Calculated properties

| Crystal | Space group | Functional | Remark | Result |
|---|---|---|---|---|
| CaCu<sub>9</sub>Ag<sub>2</sub> | No. 166 | DFT (r2SCAN) | - | states at the Fermi level per eV per atom of its element (Ca 3d) 0.28; states at the Fermi level per eV per atom of its element (Cu 3d) 0.10; states at the Fermi level per eV per atom of its element (Ag 4d) 0.037 |
| Cu<sub>2</sub>FeGeS<sub>4</sub> | No. 31 | DFT (r2SCAN) | - | energy of formation -0.46 eV per atom |
| YCu<sub>6</sub>Ga<sub>6</sub> | No. 71 | DFT (r2SCAN) | - | volume 14.3 Å³ per atom |
| Nb2MnCo3 | R-3m | DFT (r2SCAN) | - | mean Bader charge (Nb) 0.90 e; mean Bader charge (Mn) 0.03 e; mean Bader charge (Co) -0.61 e |
| Sr<sub>2</sub>Au<sub>7</sub>In | No. 115 | DFT (r2SCAN) | metallic, and in good metals electrons carry most of the heat | bulk over shear modulus 6.95; longitudinal sound speed 2.76 km/s; transverse sound speed 0.96 km/s; mean sound speed 1.09 km/s; Debye temperature 114 K; minimum lattice thermal conductivity 0.32 W/(m K) |
| CrV<sub>3</sub>O<sub>10</sub> | No. 115 | r2SCAN+U+rVV10 | - | site moments (Cr) 0.61 μB |
| CoSbS<sub>3</sub> | No. 62 | DFT (r2SCAN) | - | electrons per atom (filled shells, Co 3d) 7.6; band centre from the valence band top (filled shells, Co 3d) -1.91 eV; electrons per atom (filled shells, Sb 5s) 1.8; band centre from the valence band top (filled shells, Sb 5s) -8.79 eV; electrons per atom (filled shells, Sb 5p) 2.4; electrons per atom (filled shells, S 3p) 4.5 |
| La<sub>3</sub>CoGa<sub>2</sub>O<sub>9</sub> | No. 164 | r2SCAN+U shifted to the HSE06 gap | - | onset of direct absorption at 1 per μm 4.37 eV; calculated onset above band gap 0.27 eV; onset of direct absorption at 10 per μm 4.96 eV; direct absorption at 589 nm 0.00 per μm; efficiency of an ideal solar cell 0.5 μm thick by direct absorption 0.0 % |
| Bi<sub>2</sub>NiF<sub>8</sub> | No. 12 | hybrid DFT (HSE06) | - | calculated band gap 5.47 eV |
| Fe2RhIr | P4/mmm | DFT (r2SCAN) | - | reflectance (450 nm) 64 %; reflectance (550 nm) 68 %; reflectance (633 nm) 67 %; reflectance (650 nm) 66 % |
| Sc<sub>2</sub>GeTe | No. 194 | DFT (r2SCAN) | - | interband ε2 (3 eV) 12; interband ε2 (5 eV) 8.8 |
| C<sub>16</sub>H<sub>11</sub>NOS<sub>2</sub> | No. 2 | r2SCAN+rVV10 | - | electrons per atom (filled shells, C 2p) 2.8; band centre from the valence band top (filled shells, C 2p) -4.53 eV; electrons per atom (filled shells, H 1s) 0.7; band centre from the valence band top (filled shells, H 1s) -5.55 eV; electrons per atom (filled shells, O 2p) 4.5; band centre from the valence band top (filled shells, O 2p) -3.68 eV |
| CsLa<sub>3</sub>F<sub>10</sub> | No. 225 | r2SCAN shifted to the HSE06 gap | - | onset of direct absorption at 10 per μm 9.30 eV; direct absorption at 589 nm 0.00 per μm; efficiency of an ideal solar cell 0.5 μm thick by direct absorption 0.0 % |
| Ca<sub>2</sub>GaSn | No. 11 | DFT (r2SCAN) | - | reflectance (450 nm) 45 %; reflectance (550 nm) 45 %; reflectance (633 nm) 48 %; reflectance (650 nm) 47 % |
| La<sub>6</sub>Ge<sub>2</sub>PS<sub>3</sub> | No. 12 | r2SCAN+rVV10 | - | reflectance (450 nm) 31 %; reflectance (550 nm) 27 %; reflectance (633 nm) 29 %; reflectance (650 nm) 29 % |
| LaNi<sub>4</sub>Al | No. 187 | DFT (r2SCAN) | - | interband ε2 (0.5 eV) 72; interband ε2 (0.75 eV) 64; interband ε2 (1 eV) 45; interband ε2 (1.25 eV) 32; interband ε2 (1.5 eV) 31; interband ε2 (2 eV) 20 |
| Mo<sub>6</sub>AlSn | No. 200 | DFT (r2SCAN) | - | interband ε2 (0.5 eV) 69; interband ε2 (0.75 eV) 57; interband ε2 (1 eV) 41; interband ε2 (1.25 eV) 39; interband ε2 (1.5 eV) 34; interband ε2 (2 eV) 32 |
| AgCu<sub>5</sub>F<sub>12</sub> | No. 2 | DFT (r2SCAN) | - | gap slope with pressure -31.7 meV/GPa; calculated gap slope with log volume 2.31 eV; log moment slope with log volume 0.02; hydrostatic bulk modulus 72.8 GPa |
| Rb<sub>2</sub>LaAcSe<sub>4</sub> | No. 10 | r2SCAN+rVV10 | - | energy above hull 3 meV/atom; cohesive energy 4.65 eV/atom; density 5.09 g/cm³; formation energy with spin-orbit coupling -2.086 eV/atom |
| Rb<sub>4</sub>Sm<sub>3</sub>PuS<sub>8</sub> | No. 166 | r2SCAN+rVV10 | - | sizes of spin moments without 4f moments (with spin-orbit coupling, Pu) 4.56 μB; net spin moment without 4f moments (with spin-orbit coupling) 4.85 μB per formula unit |
| YNb<sub>2</sub>Fe<sub>9</sub> | No. 166 | DFT (r2SCAN) | - | magnetisation 1.26 T; spin polarisation at Fermi level 12 % |
| ZrIrPtCu | No. 47 | DFT (r2SCAN) | - | unscreened plasma energy of free electrons 3.32 eV; least unscreened plasma energy over polarisations 3.22 eV; lowest plasmon 13.69 eV; sunlight absorbed by an opaque piece 42 %; daylight through a 10 nm film 10 %; width of hyperbolic range 0.00 eV |
| Ti<sub>4</sub>Ru<sub>3</sub>Zn | No. 47 | DFT (r2SCAN) | - | nearest neighbours (Ti–Ru) 2.64 Å; nearest neighbours (Ti–Zn) 2.67 Å |
| Zr<sub>2</sub>IrGe<sub>2</sub> | No. 12 | DFT (r2SCAN) | - | states at the Fermi level 0.51 per eV per atom |